Simulation summary

With PET-OMat-S (machine-learned potential), we obtain for RuCo2Si6 (I4/mmm, #139) a lowest optical phonon frequency at Γ (imaginary shown as negative) of 121.7 cm-1.

With MACE-MPA-0 (machine-learned potential), we obtain for Hg2SSe (P-4m2, #115) (+0.5% biaxial strain in the (001) plane) a lowest optical phonon frequency at Γ (imaginary shown as negative) of 17.81 cm-1.